Formula, Symmetry, Case, Theory, Remark, Result
Tl2TeO3, P21/c, interstitial H, DD-RSH-CAM, -, ε(-1/+1) − Ev 3.07 eV; Ec − ε(-1/+1) 0.47 eV
tetragonal Mg2Ga5, I4/mmm, "(101) face, Ga termination above 2 Ga", r²SCAN, -, azimuthally averaged tensile surface stress 0.8 N/m
tetragonal Zr2Pt2GaBi, I-42d, "(101) face, half a layer of Pt termination above ZrBi", r²SCAN, -, "calculated Eg,surf 0.23 eV"
wurtzite indium(III) antimonide, -, antimony monovacancy (V_Sb), r²SCAN+rVV10 with HSE06 band edges, -, ε(-1/+1) − Ev 0.20 eV; Ec − ε(-1/+1) 0.17 eV
monoclinic CaCdSn2Se4, P2/m, chromium substituting for cadmium (Cr_Cd), r²SCAN+rVV10 with HSE06 band edges, further charges may be stable, unpaired electron count at charge +1 3
orthorhombic GaPoCl, Pnnm, -, r²SCAN+rVV10, -, "single-layer thickness (outermost atoms, center to center) 5.16 angstrom; bulk layer spacing d 7.16 angstrom; shortest interatomic distance between layers 3.53 angstrom"
Cu3AsS4, P-43m, dilute Ni solute, r²SCAN, it replaces As, solution energy at the solubility limit 0.07 eV; solute-induced volume change -10.0 Å³ per solute atom; impurity magnetic moment 0.9 μ_B
Ta, Im-3m, "(211) surface, ending in Ta over Ta", r²SCAN, -, azimuthally averaged tensile surface stress 2.6 N/m
orthorhombic Sc4S3, Cmmm, "(110) face, half a layer of S termination above 2 Sc", r²SCAN, -, WF 4.37 eV
Sr2Cu2O5, Pbam, dilute Si solute, r²SCAN, it replaces Cu; with a chemical potential of -0.94 eV for the replaced atom, solution energy relative to the elemental solute -8.16 eV
alpha-ZnP2O6, C2/c, "(010) surface, ending in 2 O over Zn", r²SCAN, -, "calculated Eg,surf 4.63 eV"
cubic ordered ZnSe0.75S0.25, P-43m, "diffusion of interstitial sulfur, path: the easiest that leads in all three directions", r²SCAN on a learned potential's paths, -, energy barrier for 3D migration 0.50 eV
BaWTeO5F2, P21/c, Te vacancy, r²SCAN with HSE06 band edges, further charges may be stable, unpaired electron count at charge +2 0.00; unpaired electron count at charge 0 2; unpaired electron count at charge -2 0.00; unpaired electron count at charge -3 1; unpaired electron count at charge -4 0.00
cubic perovskite CsHgF3, -, "(100) face, CsF termination above HgF2, from the bulk band edges", HSE06, -, ionization potential 6.11 eV
rhombohedral RhGeTe3, R-3, "tellurium monovacancy (V_Te), at the allowed chemical potentials that minimize its formation energy", r²SCAN+rVV10 with HSE06 band edges, -, defect formation energy at mid-gap 1.97 eV
monoclinic Sr2TaN3, C2/c, native tantalum interstitial (Ta_i), r²SCAN with HSE06 band edges, -, "zero-phonon line for electron capture in charge state +5 1.85 eV; Franck–Condon relaxation energy on electron trapping by the +5 charge state 0.53 eV; mean phonon energy Eph for capture of an electron by the +5 charge state 46 meV; S (Huang–Rhys, lower bound) for e⁻ capture at q = +5 11.5; classical barrier for nonradiative electron capture in the +5 charge state 0.83 eV; PL band maximum ħω_max for radiative capture of a CBM electron in charge state +5 1.32 eV"
monoclinic Sn2GeF8, C2/m, "(20-1) face, F termination above F and 2 F, from the bulk band edges", r²SCAN+rVV10, -, ionization potential 7.51 eV
monoclinic palladium selenite, P21/m, native palladium interstitial (Pd_i), r²SCAN+rVV10 with HSE06 band edges, -, "zero-phonon line for electron capture in charge state +1 1.69 eV; Franck–Condon relaxation energy on electron trapping by the +1 charge state 0.46 eV; mean phonon energy Eph for capture of an electron by the +1 charge state 31 meV; S (Huang–Rhys, lower bound) for e⁻ capture at q = +1 14.8; classical barrier for nonradiative electron capture in the +1 charge state 0.83 eV; PL band maximum ħω_max for radiative capture of a CBM electron in charge state +1 1.23 eV"
rhombohedral tin sesquiselenide, R-3m, -, r²SCAN+rVV10, -, "single-layer thickness (outermost atoms, center to center) 6.56 angstrom; lattice strain on going from bulk to free-standing monolayer -0.4 %; bulk layer spacing d 9.39 angstrom; shortest interatomic distance between layers 3.66 angstrom"
hexagonal LaNiIn, P-62m, "(0001) face, La3Ni termination above Ni2In3", r²SCAN, -, WF 2.63 eV
silicon, -, complex of a substitutional platinum atom and a substitutional aluminum atom (Pt_Si–Al_Si), r²SCAN, -, ε(0/+1) − Ev 0.21 eV; ε(-1/0) − Ev 0.52 eV
cubic In3(PO4)2, I-43d, "neutral oxygen monovacancy (V_O), in the oxygen-rich limit, 48e position at fractional coordinates 0.04, 0.38, 0.13", r²SCAN, -, formation energy of the unrelaxed defect 4.96 eV; total moment difference (final − initial) 0.0 μ_B
InP3, R-3m, "(01-12) surface, ending in 2 P over P", r²SCAN, -, "shift of the outer P atoms toward the vacuum, relative to the slab midplane -0.38 angstrom"
ZnNi4O5, Immm, "(010) surface, ending in ZnNi4O5 over ZnNi4O5", r²SCAN+U, -, offset of the empty surface band minimum below the bulk CBM 0.31 eV; azimuthally averaged tensile surface stress 3.7 N/m